Calculated properties

r²SCAN predicts that a neutral Ba interstitial in Ba2CdSb2 [Cmc21] (30-atom cell) has a calculated largest gap near E<sub>F</sub> of 0.766 eV and a calculated E<sub>gap</sub> (HOMO-LUMO) of 0.000 eV.

PBEsol predicts that substitutional cadmium on the tin site (Cd<sub>Sn</sub>) in ZrIrSn [#190] (1 in every 12 substituted) has a density of electronic states g(E) within roughly 0.4 eV on either side of the Fermi level of 0.414 states/eV per atom.

HSE06 gives ZrTaAlC [#186] an enthalpy of formation of -0.75 eV per atom.

SG4 predicts that the (101) surface of TiTa4W5 [P4/mmm] (9.4 Å film) has a work function of 3.91 eV.

PBEsol gives a (010)-oriented surface of W<sub>4</sub>B<sub>3</sub> [#12] (d<sub>slab</sub> = 7.7 Å) a work function of 4.74 eV.

r²SCAN predicts that substitutional hafnium on the vanadium site (Hf<sub>V</sub>) in Mg<sub>2</sub>VO<sub>4</sub> [#227] (1 in every 4 substituted) has a density of electronic states g(E) within roughly 0.4 eV on either side of the Fermi level of 0.174 states/eV per atom, an electron spin polarization in an energy window around E<sub>F</sub> of 99.95 %, a M<sub>tot</sub> per cell of 3 μB and a highest spin moment of any atom of 0.871 μB.

PBEsol gives a neutral Se vacancy (site 3 of 4) in RbCrSnSe4 [Pm] (28-atom cell, from the pure elements) an E<sub>form</sub> of 2.16 eV.

HSE06 predicts that Ag<sub>3</sub>TaSSe<sub>3</sub> [#160] (remark: doubtful: it includes the strain energy of another functional's geometry) has an enthalpy of formation of -0.57 eV per atom.

SevenNet-0 (machine-learned potential) gives Ti<sub>4</sub>MoC<sub>5</sub> [#166] a G<sub>H</sub> of 129.9 GPa, a Young's modulus E in the Hill approximation of 336.7 GPa, a single-crystal elastic constant C11 of 439.5 GPa, a single-crystal elastic constant C12 of 178.6 GPa, a single-crystal elastic constant C13 of 205.6 GPa and a single-crystal elastic constant C33 of 420.2 GPa.

PBEsol predicts that a 2D slab of Pt<sub>3</sub>NiO<sub>8</sub> [#166] (2 monolayers) has a CBM effective mass of 2.38 m_e.

PBEsol gives Fe<sub>6</sub>Nb<sub>6</sub>SO<sub>23</sub> [#1] (remark: not the ground state) a highest spin moment of any atom of 3.805 μB.

PBEsol predicts that the (11-20) surface of SrGeF6 [R-3m] (3.6 Å film) has an E<sub>vac</sub> − E<sub>VBM</sub> of 9.09 eV.

r²SCAN predicts that a (10-10)-oriented surface of GdLa<sub>2</sub>O<sub>3</sub> [#164] (d<sub>slab</sub> = 12.2 Å) has a density of electronic states g(E) within roughly 0.2 eV on either side of the Fermi level of 0.341 states/eV per atom and an electron spin polarization in an energy window around E<sub>F</sub> of -10.86 %.

PBEsol gives substitutional vanadium on the scandium site in Sc<sub>2</sub>TiSnN [#123] (1 in every 12 substituted) a density of electronic states g(E) within roughly 0.4 eV on either side of the Fermi level of 0.828 states/eV per atom, a M<sub>tot</sub> per cell of 0.022 μB and a highest spin moment of any atom of 0.952 μB.

mBEEF predicts that a neutral Mg vacancy in MgZn2O3 [Pmn21] (48-atom cell, from the pure elements) (remark: doubtful: it includes the strain energy of another functional's geometry) has an E<sub>form</sub> of 8.66 eV.

WC gives MgAuSb [#119] (biaxially strained by -2% in the (001) plane) a density of electronic states g(E) within roughly 0.4 eV on either side of the Fermi level of 0.161 states/eV per atom.